Calculated properties

According to ωB97M-V/SMD//B3LYP-D4, HF2⁻ attack on a SiF3-OSi(OH)3 cluster representing SiO2 with Si–O bond rupture in aqueous medium (4 further explicit waters, etchant at 1 mol/L, associative path) (remark: this method missed its lab check) has an electronic energy of the third intermediate relative to the separated reactants (adduct) of -133.6 kJ/mol, an electronic energy of the fourth transition state relative to the separated reactants (Si-O breaks) of -114.7 kJ/mol and an electronic energy of the product complex relative to the separated reactants of -138.9 kJ/mol.
According to ωB97M-V/SMD//B3LYP-D4, Si–N bond cleavage by H3PO4 together with H3O⁺ in the silicon nitride cluster model Si(NH2)2(OH)-N(SiH3)2 in aqueous solution (3 further explicit waters, etchant at 1 mol/L, its parts already together, associative path) (remark: this method missed its lab check) has an electronic energy of the third intermediate relative to the separated reactants (adduct) of -150.7 kJ/mol, an electronic energy of the fourth transition state relative to the separated reactants (H transfer) of -119.6 kJ/mol, an electronic energy of the fourth intermediate relative to the separated reactants (adduct) of -176.5 kJ/mol, an electronic energy of the fifth transition state relative to the separated reactants (Si-N breaks) of -151.7 kJ/mol and an electronic energy of the product complex relative to the separated reactants of -200.4 kJ/mol.
According to ωB97M-V/SMD//B3LYP-D4, the Ge-Ge bond oxidation of Ge(OH)3-GeH3 (germanium cluster model) by peracetic acid with HF in aqueous solution (3 further explicit waters, etchant at 1 mol/L, its parts already together, multistep oxidation) (remark: this method missed its lab check) has an electronic energy of the third intermediate relative to the separated reactants (adduct) of -31.6 kJ/mol, an electronic energy of the fourth transition state relative to the separated reactants (Ge-O forms, Ge-Ge breaks, O-O breaks and H transfer) of 26.6 kJ/mol and an electronic energy of the product complex relative to the separated reactants of -447.5 kJ/mol.